Computed values

With HSE06, we obtain for Al_Zn in CdMgS4Zn2 (I-42m) (1 in 8) (remark: doubtful: it includes the strain energy of another functional's geometry) a ΔE_sub of 1.2 eV.

With PBEsol, we obtain for Cu_Ni in Ni2Pt9Rh (P4/mmm) (1 in 8) a ΔE_sub of -0.2 eV.

With PBEsol, we obtain for Li2S4SiZn (C2) an atomic volume of 19 Å³ per atom.

Calculations on the (110) surface of SrV2O6 (C2/m) (10.0 Å film) with r2SCAN yield an average nearest-neighbour interatomic distance of 1.774 Å, an extent of the slab's atomic coordinates along the surface normal of 8.809 Å and a shortest interatomic distance of 1.634 Å.

With rSCAN, we obtain for As_Sn in Ir2SbSnSr (P4/nmm) (25% As) an electronic density of states near the Fermi level (within about 0.4 eV) of 0.532 states/eV per atom.

With r2SCAN+SOC, we obtain for B3W4 (C2/m) a formation energy of -0.2 eV/atom.

Calculations on WSTe (Amm2) with rev-vdW-DF2 yield an atomic volume of 21 Å³ per atom.

Calculations on the (311) surface of L12 Pd3Sn (Pm-3m) (7.2 Å film) with PBEsol yield a surface energy per unit area of 1.7 J m-2.

Calculations on Ni substituting for Pd (13-fold site) in Pd2Bi (P-62m) (1 in 18) with MACE-MPA-0 (machine-learned potential) yield a ΔE_sub of 0.9 eV.

Calculations on BiMg2Pd (P4/mmm) with HSE06 (remark: doubtful: it includes the strain energy of another functional's geometry) yield a formation energy of -0.5 eV/atom.

Calculations on AuFe2Zr3 (P4/mmm) with HSE06 yield a theoretical bandgap energy of 0.0 eV.

With HSE06, we obtain for Cu_Mg in BaF4Mg (Cmcm) (1 in 4) a ΔE_sub of 5.4 eV.

With PBEsol, we obtain for AsCdSbSn (R3m) a c33 of 73.26 GPa, a c44 of 12.20 GPa, a Poisson's ratio ν_H in the Hill approximation of 0.334, a longitudinal sound velocity v_l (polycrystalline) of 3.433 km/s, a polycrystalline shear wave velocity of 1.714 km/s and an elastic Debye temperature θ_D of 182.4 K.

With r2SCAN, we obtain for a Co6NbTi5(010) slab (Immm) (9.7 Å film) an average nearest-neighbour interatomic distance of 2.446 Å, an extent of the slab's atomic coordinates along the surface normal of 9.062 Å and a shortest interatomic distance of 2.356 Å.

With PBEsol, we obtain for a film with its surfaces parallel to the (001) planes of Ge2MoSi4Ti2 (about 13 Å thick (on the ordered crystal's own axes), with Ni for the outermost Si) an average nearest-neighbour interatomic distance of 2.492 Å, a vertical distance between the top and bottom atoms of 10.95 Å and a distance from a substituent to the closest unsubstituted atom of the slab of 2.441 Å.

Calculations on GePd4Si2SnZr4 (Pm) with r2SCAN+rVV10 yield an atomic volume of 19 Å³ per atom.